Calculated properties

LAK ΔSCF on r²SCAN geometries gives the metal atom (of those within 4 Å) whose 1s level changes most at an O vacancy (charge +2) in non-crystalline InGaZnO4 formed by cooling at 270 kelvin per picosecond (remark: not checked against measurements; a learned potential made the glass; without the cell's charged background, about 0.2 eV higher per unit of positive charge; most sites include a lasting rearrangement of the glass) a mean Zn 2p binding energy of the 5 sites bound to 3 O minus that of all Zn atoms in the defect-free film of 0.57 eV and a mean Zn 2p binding energy of the 6 sites bound to 4 O minus that of all Zn atoms in the defect-free film of 0.42 eV.